crystal  system  functional  remark  common logarithm of the net per-site reaction rate in s⁻¹ at 150 °C, competition from other reactions ignored  common logarithm of the net per-site reaction rate in s⁻¹ at 250 °C, competition from other reactions ignored  common logarithm of the net per-site reaction rate in s⁻¹ at 350 °C, competition from other reactions ignored  common logarithm of the net per-site reaction rate in s⁻¹ at 450 °C, competition from other reactions ignored
amorphous Al2O3 with 7.2 OH per nm²  reaction Ru(tmm)(CO)3 → Ru(tmm)(CO)2* + CO (Ru(tmm)(CO)3 = tricarbonyl(trimethylenemethane)ruthenium), 1.11 nm² cell, gas at 10 Pa  transition-state theory on r2SCAN+rVV10  this method missed its lab check on sticking probabilities; a lower path may exist; one patch of a glass that a learned potential made; the slab has a lower form  -10.4  -8.5  -7.1  -6.2